GaVO4 [C2/m]; DFT-PBEsol (remark: doubtful); CBM effective mass 1.64 mₑ
C5H8Te3 [C2/c]; r²SCAN+D3(BJ); CBM effective mass 0.93 mₑ